Computed values

formula; space group; theory; formation energy from the elements [eV/atom]
double perovskite Ba2LaIrO6; R-3; r²SCAN; -2.53